| Formula | Space group | Case | Functional | Mean electron effective mass [m_e] |
|---|---|---|---|---|
| As2SSe2 | C2/m | at 2 GPa | HSE06+D3(BJ) | 0.15 |
| Ca3WO6 | P21/c | +2.4% uniaxial strain along [100] | MS2 | 1.12 |
| C10H4F2O2Se | Pnma | - | optPBE-vdW | 2.53 |
| calomel (HgCl) | - | - | rev-vdW-DF2 | 0.56 |